Computed values

1. free-standing (101) slab of polar orthorhombic (Pca21) HfO2 with 4 cation layers, Ps along c, 1 × (OH⁻ on the + face, H⁺ on the − face) adsorbed per cell of area 36 Å²: one-shot HSE06 on r2SCAN+rVV10 orbitals and geometries (remark: not checked against measurements; the bare film is only metastable) energy change from the bare film (per pair of charges put on the faces, taking up H2O, negative if favorable) -2.599 eV
2. free-standing (100) slab of polar orthorhombic (Pca21) ZrO2 with 6 cation layers, polarization along c, NH3 adsorbed on both sides, 2 per side per 26 Å² surface cell: LDA on r2SCAN+rVV10 geometries (remark: not checked against measurements; the bare film is only metastable) energy change from the bare film (per NH3 taken up, negative if favorable) -1.230 eV
3. free-standing (100) slab of antipolar orthorhombic (Pbca) Hf0.5Zr0.5O2 with 6 cation layers, hkl relative to a 10.0 Å × 5.2 Å × 5.1 Å cell, alternating Hf and Zr cation planes, each surface covered with 2 NH3 per 27 Å² cell: LDA on r2SCAN+rVV10 geometries (remark: not checked against measurements; the bare film is only metastable) energy change from the bare film (per NH3 taken up, negative if favorable) -1.649 eV